Computed values

crystal	space group	theory	remark	result
KSnPBr2	P-6m2	PW91	-	C11 24.53 GPa; C12 27.66 GPa; C13 11.90 GPa; C33 51.83 GPa; C44 6.48 GPa
Ni4GeSi	P-6m2	GGA-PBEsol	-	atomic volume 11.0 Å^3/atom
S₂Se₂Te₂Zr₃	C2/m, monoclinic	GGA-PBEsol	doubtful	electronic DOS in a window of about ±0.2 eV centered on the Fermi energy 0.153 states/eV per atom
AlLa₂LuO₆	C2/m, monoclinic	GGA-PBEsol	-	hole effective mass (harmonic mean over directions) 1.335 m₀